{"compound": "free-standing (001) slab of polar orthorhombic (Pca21) ZrO2 with 12 cation layers", "system": "polar axis c, with 1 × (OH⁻ added on the positive face and H⁺ added on the negative face) per 27 Å² cell", "method": "r²SCAN+rVV10", "remark": "not checked against measurements", "layer-resolved ECoN, cation layer 1 from the positive (P+) polar surface": 5.5, "layer-resolved ECoN, cation layer 2 from the positive (P+) polar surface": 6.8, "layer-resolved ECoN, cation layer 3 from the positive (P+) polar surface": 6.8, "layer-resolved ECoN, cation layer 4 from the positive (P+) polar surface": 6.8, "layer-resolved ECoN, cation layer 5 from the positive (P+) polar surface": 6.8, "layer-resolved ECoN, cation layer 6 from the positive (P+) polar surface": 6.8}